DFT results

A (100)-oriented surface of Y₃Ir [Pnma] (film 10.7 angstroms in thickness) was studied in HSE06, where its workfunction equals 3.00 eV.
Within PBEsol, a (101̄1)-oriented surface of PtPd₂Ge₄ [R3̄m] (film 13.5 angstroms in thickness) is found to have a workfunction of 4.66 eV.
The (100) surface of Zn2Cr3O8 [C2/m] (14.2 Å film) was studied in PBEsol, where its workfunction equals 5.30 eV.
Within PBEsol, the (110) surface of Zr3ZnO [Cmcm] (9.7 Å film) is found to have a workfunction of 3.58 eV.
An ultrathin sheet of Pd₅BiSe₂ [I4/mmm] (3 ML) was studied in r²SCAN-L, where its workfunction equals 4.70 eV.
Within PBEsol, a (100)-oriented surface of SrAu₂Al₂ [P4/nmm] (film 8.9 angstroms in thickness) is found to have a workfunction of 3.76 eV.
Within LDA, a (100)-oriented surface of MoAl₄ [I4/m] (film 6.5 angstroms in thickness) is found to have a workfunction of 4.72 eV.
Within HSE06, a (100)-oriented surface of TiNbSi₄ [C2/m] (film 13.6 angstroms in thickness) is found to have a workfunction of 4.26 eV.
Within LDA, a (100)-oriented surface of YAu₂Al₂ [I4/mmm] (film 6.1 angstroms in thickness) is found to have a workfunction of 4.17 eV.
Within r²SCAN+SOC, a (110)-oriented surface of La₂AsTe [P4/mmm] (film 15.6 angstroms in thickness) is found to have a workfunction of 2.81 eV.
Within LDA, the (11-20) surface of ScS [P63/mmc] (9.0 Å film) is found to have a workfunction of 3.24 eV.
Within MGGAC, a (110)-oriented surface of Ta₄Mn [I4/m] (film 5.1 angstroms in thickness) is found to have a workfunction of 4.37 eV.
A (110)-oriented surface of HfZr₂Zn₃ [P4/mmm] (film 4.6 angstroms in thickness) was studied in PBEsol, where its workfunction equals 4.24 eV.
Within BEEF-vdW, a film, in (110) orientation, of ZrAuGa (thickness: approx. 13 Å) is found to have a workfunction of 4.13 eV.
Within HSE06, a (101̄0)-oriented surface of Sc₂SiTe [R3̄m] (film 4.5 angstroms in thickness) is found to have a workfunction of 3.82 eV.
Within r2SCAN, a (001)-oriented surface of V₁₁Co [Immm] (film 12.3 angstroms in thickness) is found to have a workfunction of 4.81 eV.
A (001)-oriented surface of HfZr₂ [Cmcm] (film 12.7 angstroms in thickness) was studied in PBEsol, where its workfunction equals 4.34 eV.
The (10-11) surface of HfCu2 [P6/mmm] (20.1 Å film) was studied in HLE17, where its workfunction equals 4.48 eV.
Within LDA, a (110)-oriented surface of Fe₄Co₅ [I4/mmm] (film 11.9 angstroms in thickness) is found to have a workfunction of 4.92 eV.
A (100)-oriented surface of FeCo₅Zn₂ [I4/mmm] (film 5.9 angstroms in thickness) was studied in r2SCAN, where its workfunction equals 4.89 eV.
Within PBEsol, a (112̄0)-oriented surface of Sr₃InO [P6₃/mmc] (film 10.9 angstroms in thickness) is found to have a workfunction of 3.03 eV.
Within LDA, the (110) surface of Ag4CuIn [P4/mmm] (6.3 Å film) is found to have a workfunction of 4.63 eV.
A (001)-oriented surface of Nb₄InTe₄Se₄ [F4̄3m] (film 5.5 angstroms in thickness) was studied in r²SCAN+D3(BJ)-ATM, where its workfunction equals 4.90 eV.
Within HSE06, a (001)-oriented surface of CeO (cerium monoxide) [Fm3̄m] (film 7.4 angstroms in thickness) is found to have a workfunction of 2.11 eV.
A (100)-oriented surface of AgCu₉ [Cmmm] (film 7.3 angstroms in thickness) was studied in MS-B86bl, where its workfunction equals 4.34 eV.
Within PBEsol, the (001) surface of Y2PtSi [P21/m] (21.9 Å film) is found to have a workfunction of 2.44 eV.
Within HSE06, a film, in (110) orientation, of Cs₂TcBr₆ (~11 Å thick, indexed on the ordered crystal's axes, outermost Br replaced by I) (remark: doubtful: the cells may be in different spin or electronic states, so their differences needn't come from the stated change) is found to have a workfunction of 5.63 eV.
A film, in (0001) orientation, of Pt₃Zn₂ (thickness ≈ 11 Å, indexed as {111} in the underlying cubic cell, Rh substituted for the outermost Pt) was studied in PBEsol, where its workfunction equals 5.29 eV.
Within MGGAC, a (100)-oriented surface of Sr₂Ni₃ [Immm] (film 8.4 angstroms in thickness) is found to have a workfunction of 2.72 eV.
A (101)-oriented surface of Au₂In [I4/mcm] (film 9.1 angstroms in thickness) was studied in HSE12s, where its workfunction equals 4.52 eV.
Within r²SCAN+SOC, a (010)-oriented surface of LaRuSi₂ [P2₁/m] (film 10.2 angstroms in thickness) is found to have a workfunction of 3.62 eV.
Within r²SCAN+rVV10, a (100)-oriented surface of Zr₂Co₂Al [P4/mbm] (film 13.7 angstroms in thickness) is found to have a workfunction of 3.61 eV.